We ran r²SCAN on HfTiSiGe (#11) (+2.4% (001) biaxial strain) and found that its longest distance from Si to its first shell of neighbours is 2.864 Å and its strain normal to the (001) plane is -2.077 %.
We ran r²SCAN on SnGeSi4C4 (#8) (6 GPa) and found that its longest distance from Si to its first shell of neighbours is 1.928 Å and its change in volume is -3.343 %.
When the vanadium ruthenium gallium silicide V4Ru8Ga3Si (#47) is calculated with r²SCAN, the longest distance from Si to its first shell of neighbours is 2.568 Å.
When magnesium metasilicate post-perovskite (+2.4% [100] uniaxial strain) is calculated with HSE, the longest distance from Si to its first shell of neighbours is 1.822 Å and the mean transverse strain is -0.245 %.
We ran r²SCAN on the scandium manganese copper silicide Sc2MnCuSi4 (#38) (+1.2% (001) biaxial strain) and found that its longest distance from Si to its first shell of neighbours is 3.057 Å and its strain normal to the (001) plane is -0.648 %.
When Pd5Si2 (C2/c) (at 8 GPa) is calculated with r²SCAN, the longest distance from Si to its first shell of neighbours is 2.651 Å and the change in volume is -4.301 %.
When Pt6GeSi2 (#69) (+0.8% (001) biaxial strain) is calculated with r²SCAN, the longest distance from Si to its first shell of neighbours is 2.496 Å and the strain normal to the (001) plane is -0.484 %.
We ran GGA-PBEsol on orthorhombic MnCoSi (+3% (001) biaxial strain) and found that its longest distance from Si to its first shell of neighbours is 2.570 Å and its strain normal to the (001) plane is -2.260 %.
When GeCl3F3Si (#12) (3 GPa) is calculated with HSE06+D3, the longest distance from Si to its first shell of neighbours is 1.998 Å and the change in volume is -20.01 %.
When GeSi4C (#44) (+2.4% [010] uniaxial strain) is calculated with r²SCAN, the longest distance from Si to its first shell of neighbours is 2.420 Å and the mean transverse strain is -0.515 %.
When Ga2Si2O7 (#12) (-3.6% [001] uniaxial strain) is calculated with r²SCAN, the longest distance from Si to its first shell of neighbours is 1.630 Å and the mean transverse strain is 1.163 %.
We ran r²SCAN on the cobalt nickel silicide CoNiSi2 (#26) (-1% (001) biaxial strain) and found that its longest distance from Si to its first shell of neighbours is 2.584 Å and its strain normal to the (001) plane is 0.800 %.